Computed values

## HfZrV$_2$C$_2$N$_2$ (space group #12)
r²SCAN results
total magnetic moment per atom: 0.34 μB per atom

## UPt$_2$In (space group #139)
HSE06 results
total magnetic moment per atom: 0.00 μB per atom

## RbSbV$_2$O$_6$ (space group #121)
WC results
total magnetic moment per atom: 0.18 μB per atom

## Na2CoSe2 (space group Ibam), spins parallel
HSE06 results
total magnetic moment per atom: 0.60 μB per atom

## MnTiVSe$_4$ (space group #8), parallel spins
PBEsol results
total magnetic moment per atom: 0.53 μB per atom

## FePd$_3$ (space group #59), magnetic moments in a 90° spiral
PBEsol results
total magnetic moment per atom: 0.00 μB per atom
experiment: FePd3 (Cu3Au type, Pm-3m): saturation moment per atom 1.1 μB (polycrystal, atomically ordered, extrapolated to 0 K, magnetisation)

## NdAlSi$_2$ (space group #164), ε$_{biax}$ = +1.6% in the (0001) plane
HISS results
total magnetic moment per atom: 0.78 μB per atom

## MoCo$_2$Al (space group #225), ↑↑↓↓
MS0 results
total magnetic moment per atom: 0.00 μB per atom

## CrRh$_6$Sn (space group #123)
r²SCAN results
total magnetic moment per atom: 0.14 μB per atom

## PbReF$_6$ (space group #166)
TM results
total magnetic moment per atom: 0.38 μB per atom

## Ba3Tb2O5Cl2 (space group I4/mmm), +2.4% biaxial strain in the (110) plane
PBEsol results
total magnetic moment per atom: 1.00 μB per atom

## ZrNbTi$_2$V$_2$Ru$_2$ (space group #115)
PBEsol results
total magnetic moment per atom: 0.00 μB per atom

## Pd$_4$Co$_5$ (space group #139)
PBEsol results
remark: doubtful
total magnetic moment per atom: 1.14 μB per atom

## Co$_2$Pt$_5$Ni$_3$ (space group #12)
PBEsol results
total magnetic moment per atom: 0.78 μB per atom

## IrPtNiGa (space group #129)
r²SCAN results
total magnetic moment per atom: 0.38 μB per atom

## VPt3S3Se5 (space group P3m1)
MS0 results
total magnetic moment per atom: 0.10 μB per atom

## CoNiCu$_3$ (space group #42), I4mm-ordered
PBEsol results
total magnetic moment per atom: 0.41 μB per atom

## Pb$_2$Cu$_2$Cr$_2$TeS$_5$ (space group #6)
WC results
total magnetic moment per atom: 0.50 μB per atom

## CrFe$_3$S$_4$ (space group #215)
r2SCAN+SOC results
remark: doubtful
total magnetic moment per atom: 1.00 μB per atom

## MnLa$_2$C$_2$ (space group #139)
PBEsol results
total magnetic moment per atom: 0.29 μB per atom

## Co3PdNi4 (space group Pmm2)
optPBE-vdW results
total magnetic moment per atom: 0.96 μB per atom

## Li14Mn2O9 (space group P-3), +3% biaxial strain in the (0001) plane, other dimensions held
r²SCAN results
total magnetic moment per atom: 0.40 μB per atom

## Ta$_5$Mn$_4$Co (space group #123)
OFR2 results
total magnetic moment per atom: 0.16 μB per atom

## BaScRhO$_6$ (space group #163), ε$_{biax}$ = -2% in the (0001) plane
HSE06 results
total magnetic moment per atom: 0.22 μB per atom

## FeNi$_2$Te$_4$ (space group #12), ε$_{biax}$ = +1% in the (100) plane
HSE06 results
remark: doubtful
total magnetic moment per atom: 0.16 μB per atom

## FeBiO (space group #166)
GAM results
total magnetic moment per atom: 1.35 μB per atom

## ScMnSnN (space group #187)
r²SCAN results
total magnetic moment per atom: 1.02 μB per atom

## UPd₂Si₂ (space group I4/mmm, no. 139)
rVV10 results
total magnetic moment per atom: 0.00 μB per atom

## Fe3Al (space group Fm-3m)
r²SCAN results
total magnetic moment per atom: 1.87 μB per atom
experiment: saturation moment per atom 1.3 μB

## Cr$_2$Pd$_3$Pt$_5$ (space group #6), ferromagnetic (001) sheets with alternating magnetization
PBEsol+SOC results
total magnetic moment per atom: 0.01 μB per atom

## FeRhPt (space group #107), shear strain of +1.2% between the [001] and [100] directions
r²SCAN results
remark: not the ground state
total magnetic moment per atom: 1.50 μB per atom

## U2PtC2 (space group I4/mmm)
LDA results
total magnetic moment per atom: 0.42 μB per atom